We ran r2SCAN on tetragonal Pd₉ZnSb₂ (0 0 1) [P4/mmm] and found that its surface energy is 1.36 J/m².
We ran r2SCAN+U on tetragonal Mg₇NiO₈ (1 0 0) [P4/mmm] and found that its surface energy is 1.10 J/m².
When tetragonal BiGa₃Se₂ (1 1 0) [I4/mmm] is calculated with RPBE (remark: perhaps lowered by a distortion), the surface energy is 0.04 J/m².
We ran r2SCAN+rVV10 on the (0001) surface of Sc10Ge3Te3 [P-62m] and found that its surface energy is 1.00 J/m².
We ran r2SCAN+U on trigonal BaZn₂V₂O₈ (101̄1) [P3̄] and found that its surface energy is 0.42 J/m².
We ran r2SCAN+rVV10 on cubic In₄GeSe₄ (1 1 1) [Pa3̄] (remark: may be polar) and found that its surface energy is 0.68 J/m².
When cubic Li₂AuGe (1 1 1) [F4̄3m] is calculated with r2SCAN, the surface energy is 0.59 J/m².
When triclinic La₂₇MgIr₁₇ (0 1 1̄) [P1] is calculated with r2SCAN, the surface energy is 0.70 J/m².
We ran r2SCAN on trigonal LaAuZnP₂ (0001) [P3m1] and found that its surface energy is 0.56 J/m².
When monoclinic K₂HfSe₃ (1 3 1) [C2/m] is calculated with r2SCAN+rVV10, the surface energy is 0.34 J/m².
When monoclinic Bi₇RhBr₈ (1 1 2̄) [P2₁/c] is calculated with r2SCAN+rVV10, the surface energy is 0.18 J/m².
When cubic perovskite potassium bismuthate (1 0 0) is calculated with r2SCAN+rVV10, the surface energy is 0.92 J/m².
We ran r2SCAN on 211 MAX phase Ta₂AlC (101̄1) and found that its surface energy is 2.52 J/m².
We ran r2SCAN on trigonal Mg₂ZrIr₃ (112̄2) [P3̄m1] and found that its surface energy is 2.32 J/m².
We ran r2SCAN on monoclinic RbNaTe₅ (0 1 0) [Cm] and found that its surface energy is 0.19 J/m².
We ran r2SCAN+rVV10 on monoclinic Zr₂CuGa₃ (4 0 1̄) [Cm] and found that its surface energy is 1.98 J/m².